Simulation summary

r2SCAN predicts that A-site-ordered perovskite Co2LaBaO6 has a ΔHf of -2.2 eV atom⁻¹.

r2SCAN+rVV10 gives Rb2AgTaTe4 (space group Fddd) a ΔHf of -0.7 eV atom⁻¹.

r2SCAN predicts that Na2HgSn (space group F-43m) has a ΔHf of -0.3 eV atom⁻¹.

r2SCAN gives CsKU2Si4O14 (space group Amm2) a ΔHf of -3.1 eV atom⁻¹.

optB86b-vdW predicts that IrSeI (space group #156) has a ΔHf of -0.1 eV atom⁻¹.

HSE06 gives Ta3Sr2KO10 (space group #123) a ΔHf of -3.0 eV atom⁻¹.

PBE predicts that Z-phase CrTaN (space group P4/nmm) has a ΔHf of -0.8 eV atom⁻¹.

r2SCAN+rVV10 gives CsTh2Se6 (space group Immm) a ΔHf of -1.7 eV atom⁻¹.

r2SCAN+rVV10 predicts that RhAgP2Se6 (space group #13) has a ΔHf of -0.3 eV atom⁻¹.

Measurements on MoCaO4 (I41/a) find a formation enthalpy of -369.5 kcal/mol (298 K). r2SCAN gives powellite (MoCaO4) a ΔHf of -2.8 eV atom⁻¹.

r2SCAN+D3 predicts that RhLa2I2 (space group #166) has a ΔHf of -1.3 eV atom⁻¹.

PBE predicts that padmaite (PdBiSe) has a ΔHf of -0.4 eV atom⁻¹.

HSEsol gives CdMg4S5 (space group #139) a ΔHf of -1.4 eV atom⁻¹.

r2SCAN gives Ni2BaSb2 (space group #129) a ΔHf of -0.6 eV atom⁻¹.

r2SCAN+rVV10 gives Cs2CrSe2 (space group Ibam) a ΔHf of -1.1 eV atom⁻¹.

r2SCAN+U predicts that CrMn3O8 (space group #10) has a ΔHf of -1.9 eV atom⁻¹.

r2SCAN predicts that Pb2Rh (space group #140) has a ΔHf of -0.1 eV atom⁻¹.

r2SCAN+U+rVV10 predicts that NbMnCl6 (space group #15) has a ΔHf of -1.5 eV atom⁻¹.

PBE+U gives CrKF3 (space group #152) a ΔHf of -2.9 eV atom⁻¹.

r2SCAN predicts that Y3NiIr2Sn3 (space group P-62m) (no spin) has a ΔHf of -0.8 eV atom⁻¹.

r2SCAN predicts that BaZnF4 (space group Cmc21) has a ΔHf of -3.4 eV atom⁻¹.

PBE predicts that BiNb2 (space group #139) has a ΔHf of 0.2 eV atom⁻¹.

r2SCAN predicts that Al3PSe3 (space group #25) has a ΔHf of -0.9 eV atom⁻¹.

Experimentally, Tl2CrO4 (Pnma) has a formation enthalpy of -225.8 kcal/mol (298 K). PBE gives Tl2CrO4 (space group Fddd) a ΔHf of -1.5 eV atom⁻¹.

r2SCAN+U predicts that BeNiF5 (space group P1) has a ΔHf of -2.5 eV atom⁻¹.

r2SCAN predicts that BaCaSi2O6 (space group C2/c) has a ΔHf of -3.2 eV atom⁻¹.

r2SCAN gives FeCrCeB6 (space group #44) a ΔHf of -0.5 eV atom⁻¹.

HSE06 gives AlPrO3 (space group #167) a ΔHf of -3.4 eV atom⁻¹.

PBE gives VOF (space group #31) a ΔHf of -2.6 eV atom⁻¹.

PBE predicts that CrCs2O3S (space group #12) has a ΔHf of -1.8 eV atom⁻¹.

PBE gives BaFe2OS2 (space group Pmmn) a ΔHf of -1.3 eV atom⁻¹.

r2SCAN+rVV10 predicts that Cs3Br (space group #221) (no spin) has a ΔHf of -0.9 eV atom⁻¹.